DFT results

Crystal & Case & Theory & Shortest N–N bond length [Å] & Largest bond length d(N–N) [Å] & Minimum H-to-acceptor distance in H-bonds accepted from oxygen donors [Å] & z − z(top heavy atom of the adsorbate-free surface) [Å] \\
\hline
(101) surface of α-cristobalite SiO2 with a single-silanol density of 4.9 nm⁻² & N atom (in a molecule with no bond to the surface; bonded to 2 N; accepting 2 H bonds from O) of intact adsorbed benzotriazole, coverage 0.61 per nm² & r2SCAN+rVV10 & 1.30 & 1.33 & 1.98 & 1.2 \\